reaction 3 TaSi2(s) + TaH3Cp2(g) → 6 SiC(s) + 4 TaC(s) + 13/2 H2(g) by optB88-vdW//rev-vdW-DF2 (remark: this method missed its lab check, putting depositions too far uphill) -> electronic reaction energy -6.39 eV, reaction free energy with each gas at 1 bar (200 °C) -10.35 eV, reaction free energy with each gas at 1 bar (300 °C) -10.92 eV, reaction free energy with each gas at 1 bar (400 °C) -11.50 eV
β-PbF2(111), reaction Pb* + F* + HCOOH(g) → Pb(HCOO)* + HF(g) at a top Pb atom (originally bonded to 7 F), 1.35 nm² cell by RPBE//r2SCAN+rVV10 (remark: not checked against measurements; may include a rearrangement of the surface) -> reaction energy of the ligand's uptake 1.36 eV
ordered AlSb₀.₁₂₅As₀.₈₇₅ (F4̄3m), substitutional vanadium impurity at the Al site, ordered alloy, 16e site, 3 As + 1 Sb neighbours at a mean 2.49 Å by HSE (remark: this method missed its lab check on levels) -> emission width at 300 K (hole capture at charge -1) 0.25 eV
isolated Ti adatom on Pt(111) under 1.5% biaxial compressive strain by r2SCAN+rVV10 (remark: the program warned about an electronic state) -> distance to the nearest Pt atom (at its lowest site) 2.32 Å, height above the clean surface's outermost atom (at its lowest site) 1.72 Å, Bader charge (at its lowest site) 1.46 e, magnitude of its Hirshfeld spin moment (at its lowest site) 0.00 μB, energy in the hcp hollow less that in the fcc hollow -0.027 eV
AlN, point defect Re_Al, charge -1, spin 5/2, about C3v symmetry, nucleus: Re with 4 N at 2.09 to 2.15 Å, part of the defect and with the most spin by DD-PBE0 on HSE06 geometries (remark: transition-metal guests' couplings missed their lab check; the orbital term is left out, and may be large) -> axial ¹⁸⁷Re hyperfine coupling b (A∥ = a + 2b) -0.18 MHz
N vacancy near the interface of a Si₃N₄ layer on the polar faces of Al₀.₂₅Ga₀.₇₅N, 1.2 Å deep in a-Si₃N₄ beyond interface no. 1 (metal-polar Al₀.₂₅Ga₀.₇₅N(0001)) by TASK (remark: one site in one model; one charge is only metastable; the glass itself may hold the carrier; the same calculation in HSE06 missed its lab check) -> transition level above valence band of Al0.25Ga0.75N (+3/+1) 0.48 eV, transition level above valence band of Al0.25Ga0.75N (+2/+1) 0.15 eV
N diffusion along the coincidence interface of Cu(111) with bcc Ta(110), 14:10 lattice match, 10.2° rotation, strains of 3.1% and -2.7% in Ta by GGA-PBEsol (remark: the same calculation in r2SCAN missed its lab check; an idealized interface; the defect probably lies lower away from the interface) -> segregation energy from its most stable site in bulk Cu (negative if bound) -4.44 eV
gaseous Mo(O2CH)3, name: tris(formato)molybdenum by G0W0@ωB97X-D3(BJ)//ωB97X-D3(BJ) (remark: not checked against measurements) -> binding energy of occupied level 7 (counted from the highest, with levels of like energy grouped) 13.4 eV, binding energy of occupied level 8 (counted from the highest, with levels of like energy grouped) 15.6 eV, binding energy of occupied level 9 (counted from the highest, with levels of like energy grouped) 16.0 eV, binding energy of occupied level 10 (counted from the highest, with levels of like energy grouped) 16.6 eV, binding energy of occupied level 11 (counted from the highest, with levels of like energy grouped) 17.0 eV, binding energy of occupied level 12 (counted from the highest, with levels of like energy grouped) 17.6 eV
amorphous indium gallium zinc oxide with an atomic ratio of In:Ga:Zn = 3:2:1, In atom (bonded to 6 O at 2.08 to 2.46 Å), no defects, quench #4 by r²SCAN (remark: such values missed their lab check, which had only other elements; a learned potential made the glass) -> quadrupole coupling C_Q of ¹¹⁵In -293 MHz, field-gradient asymmetry η 0.50
(2×2)-O/Ru(0001) (0.25 ML, hcp hollow), surface Ru atom (bonded to 9 Ru, and to O of the adsorbate; 1.2 Å below the adsorbate-free surface's top heavy atom) beside intact adsorbed SOCl2, coverage 0.99 × 10¹⁴ cm⁻² by r2SCAN ΔSCF on r2SCAN+rVV10 geometries (remark: at best metastable, as a reacted form is lower) -> core-level Ru 3d5/2 binding energy (from the Fermi level, calibrated to one measured line) 279.67 eV, core-level Ru 3d5/2 binding-energy shift (relative to the substrate's own line) -0.32 eV, initial-state part of the Ru 3d5/2 shift (relative to the substrate's own line) -0.27 eV, final-state (screening) part of the Ru 3d5/2 shift (relative to the substrate's own line) -0.05 eV
adsorbate-free Ni(111) surface, ordered monolayer of the thiol C11H25NS (R-SH → RS* + ½ H2, R = 11-aminoundecyl), molecular coverage 5.5 nm⁻², 2 per periodic cell by BEEF-vdW on rev-vdW-DF2 geometries (remark: this kind of calculation missed its lab check; such changes were mostly too negative) -> change in work function on coating -1.47 eV
ferroelectric orthorhombic HfO₂, point defect N_O, O site in a shell of 4 Hf, mean radius 2.18 Å, charge states +5 and +4 with net moments of 0 μB and 1 μB respectively, the +5 state being metastable by DD-r2SCAN (remark: it has rearranged away from the named sites; one charge is never the lowest (negative U); an unsure charge correction; a lower structure may be missing; the host itself traps this carrier about as well) -> transition level above valence band (+5/+4) 0.43 eV, transition level below conduction band (+5/+4) 6.45 eV
prereaction complex for the ligand exchange ZnCl₂(g) + SiH₂I₂(g) → ZnClI(g) + SiH₂ClI(g), in the singlet electronic state by PBE0-D3(BJ)//ωB97X-D3(BJ) (remark: not checked against measurements) -> enthalpy at 298 K relative to the separated reactants -31.8 kJ/mol
reaction HN(CH3)2* → N(CH3)2* + H* on Al-terminated γ-TiAl(110) precovered with 17.5 Al per nm², A = 1.37 nm² by r2SCAN+rVV10//rev-vdW-DF2 (remark: the same calculation in rev-vdW-DF2 missed its lab check on clean surfaces' barriers; the slab's lower magnetic state isn't used) -> activation barrier from the adsorbed reactant 0.94 eV, reverse activation barrier from the separately adsorbed products 1.36 eV, energy of the transition state relative to the gas-phase reactant -0.28 eV, energy of the transition state less that on the clean surface, both relative to the gas -0.21 eV
rearranged amorphous InGaZnO₄ with OH, then modified by replacing OH with F (6.9 per nm²), recoil ejection of GaF from the surface, kick along the outward normal to the group GaF as a whole with ligands that it shared with its neighbours, which has 3 Ga-O, 1 Ga-F and 1 F-In bonds to the surface and whose Ga lies 1.70 Å below the highest atom, 1.16 nm² cell at 0 K by r²SCAN (remark: a learned potential made the glass) -> mean length of its Ga-O bonds to the surface (before the kick) 1.92 Å, length of its Ga-F bond to the surface (before the kick) 1.92 Å, length of its F-In bond to the surface (before the kick) 2.14 Å, Ga-F bond length within the group (before the kick) 1.93 Å, total Bader charge of the group (before the kick) 1.25 e, Bader charge of the kicked Ga (before the kick) 1.98 e
aqueous cleavage of the Si-O bond of Si(OH)-O at a corner of the cage Si4O6, whose other corners bear H (a cluster model of SiO2) by water (helped by H3PO4), 3 extra explicit H2O, [etchant] = 1 M, associative pathway by ωB97M-V/C-PCM//B3LYP-D4 (remark: this method missed its lab check) -> Gibbs energy barrier at 25 °C (largest rise from the reactants or any minimum reached first) 69.7 kJ/mol, log10 of the Eyring rate per bond in s⁻¹ (25 °C, 1 mol/L of etchant) 0.6
aqueous reaction of [BF₃-F]⁻ with H2O, aided by HF, that breaks the B–F bond, direct mechanism with no adduct intermediate, 3 additional explicit waters, etchant concentration 1 mol/L by ωB97M-V/SMD//B3LYP-D4 (remark: this method missed its lab check) -> gas-phase electronic part of the Gibbs energy barrier at 25 °C 45.0 kJ/mol, continuum solvation part of the Gibbs energy barrier at 25 °C 51.7 kJ/mol, zero-point part of the Gibbs energy barrier at 25 °C -2.4 kJ/mol, thermal enthalpy part of the Gibbs energy barrier at 25 °C 4.9 kJ/mol, entropic (-TΔS) part of the Gibbs energy barrier at 25 °C 39.9 kJ/mol
aqueous cleavage of the B-N bond of B(OH)₂-NHBH₂ (a cluster model of boron nitride) by water, extra explicit H2O: 3, medium: pure water, mechanism: associative by DLPNO-CCSD(T)/CBS//B3LYP-D4 plus ωB97M-V/SMD solvation (remark: this method missed its lab check) -> Gibbs energy of the reactant complex relative to the separated reactants (25 °C) 15.8 kJ/mol, Gibbs energy of the second transition state relative to the separated reactants (3 H transfers, 25 °C) 108.4 kJ/mol, Gibbs energy of the second intermediate relative to the separated reactants (adduct, 25 °C) 67.9 kJ/mol, Gibbs energy of the product complex relative to the separated reactants (25 °C) -13.7 kJ/mol
gas-phase dissociation Zr(SiH3)(NMe2)3 → Zr(NMe2)3 + SiH3 by B2GP-PLYP-D3(BJ)//ωB97X-D3(BJ) (remark: not checked against measurements) -> bond dissociation energy at 0 K 2.95 eV
gas-phase reaction ZrCl₄ + CH₃SH → Zr(CH₃S)Cl₃ + HCl by ωB97X-D3(BJ) -> reaction entropy at 298 K and 1 bar -5.9 J/(mol K), zero-point contribution to the reaction enthalpy -4.0 kJ/mol
AlFe (Pm3̄m), stretched along [110], otherwise unconstrained by RPBE -> true tensile stress (at 1% tensile strain) 2.64 GPa, true tensile stress (at 2.5% tensile strain) 6.41 GPa, true tensile stress (at 5% tensile strain) 12.1 GPa
4H-SiC (P63mc), B on C's site next to Cl on C's site, 4H polytype, charge +1, spin 1/2, on the hexagonal site of C and the quasi-cubic site of C, about Cs symmetry, nucleus: C with 4 Si at 1.88 Å, 4.36 Å from the atom with the most spin by r2SCAN on HSE06 geometries (remark: in a test radical the isotropic part was over 25% off the all-electron value) -> isotropic ¹³C hyperfine coupling a 20.5 MHz, axial ¹³C hyperfine coupling b (A∥ = a + 2b) 1.73 MHz
rhombohedral LaAlO3 (R-3c), Li on La's site by DD-RSH-CAM (remark: a charge may not be stable) -> zero phonon line (electron capture at charge -1) 4.83 eV, relaxation energy (electron capture at charge -1) 1.30 eV, mean phonon energy (electron capture at charge -1) 66 meV, classical barrier to nonradiative capture (electron capture at charge -1) 2.39 eV, emission peak if radiative (electron capture at charge -1) 3.53 eV, emission width at 300 K (electron capture at charge -1) 0.75 eV
O₄SiZr (I4₁/amd), Va_O–Hᵢ center, charge state +1, Cs symmetry by RPBE at r2SCAN's lattice (remark: the H fills the vacancy) -> bond length H-Si (at the defect) 1.524 Å
α-quartz O₂Si (P3₂21), Al_Si–S_O center, charge 0, spin 1/2, about C1 symmetry, nucleus: S with 1 Si at 2.12 Å and 1 Al at 2.33 Å, part of the defect and with the most spin by r2SCAN on HSE06 geometries (remark: the isotropic part lacks core polarization) -> isotropic ³³S hyperfine coupling a 50.8 MHz, axial ³³S hyperfine coupling b (A∥ = a + 2b) 78.5 MHz
dissociation of SiCl₄* into SiCl₃* and Cl* on the Si-terminated (112) surface of tetragonal WSi₂ precovered with 8.0 Cl atoms/nm², A = 1.24 nm² by harmonic transition-state theory on rev-vdW-DF2 (remark: this method missed its lab check on clean surfaces' barriers; the layer has a lower arrangement that the search missed; the barrier may be too high, as the path starts above the reactants' lowest state; the surface itself rearranges; the layer rearranges into a higher form than its reference, and a lower one may exist; may include a further rebuilding of the surface; may be too fast, as any rise to the separated fragments isn't counted) -> log10 of the reaction probability per collision from the gas (300 °C, if the layer doesn't block it) -27.2
Mo (Im-3m), W-H pair (W on Mo's site and interstitial H), 108-site supercell, 3.62 Å apart, sharing 1 host neighbour, H beside 4 Mo by r²SCAN (remark: not checked against measurements) -> binding energy (positive if they attract) -0.002 eV
single layer Pb₂STe of SnS type (upper: Pb and S, lower: Pb and Te), diagonal polar variant, own equilibrium lattice constants by r2SCAN+rVV10 (remark: not checked against measurements) -> energy relative to the polar form 14.66 meV per 4-atom cell
bare TiN(100), C atom (bonded to H and 2 C; one of 5 alike) of intact adsorbed aniline, coverage 0.86 per nm² by PBEsol ΔSCF on r2SCAN+rVV10 geometries (remark: not checked against measurements) -> core-level C 1s binding-energy shift (relative to C bonded to H and 2 C in gaseous aniline, a mean over 5 such atoms, after adding the adsorbate-free surface's work function) -1.91 eV
ordered In₀.₇₅Al₀.₂₅As (P4̄3m), point defect Mn_In, ordered alloy by HSE -> distance from the Mn atom to its nearest neighbour, As (charge 0) 2.52 Å, displacement of the Mn atom from the lattice site (charge 0) 0.01 Å, distance from the Mn atom to its nearest neighbour, As (charge -1) 2.54 Å, displacement of the Mn atom from the lattice site (charge -1) 0.01 Å
the reaction N2O* → NO* + N* on Rh(111) precovered with 1.9 (MeCp) per nm², 1.57 nm² cell by r2SCAN+rVV10//rev-vdW-DF2 (remark: the same calculation in rev-vdW-DF2 missed its lab check on clean surfaces' barriers; the slab's lower magnetic state isn't used) -> activation barrier from the adsorbed reactant 0.32 eV, reverse activation barrier from the separately adsorbed products 2.20 eV, energy of the transition state relative to the gas-phase reactant -0.69 eV
Cu (Fm3̄m), solute element Ge at the (100)-oriented free surface, surface: vicinal (9 1̄ 1) (no reconstruction), step-edge direction: [011], terrace width: 11.4 Å, coverage: 1 Ge per 7.6 Å of step, Ge site: terrace adatom by GGA-PBEsol -> height above the unrelaxed terrace 1.52 Å, shortest Ge-Cu distance 2.38 Å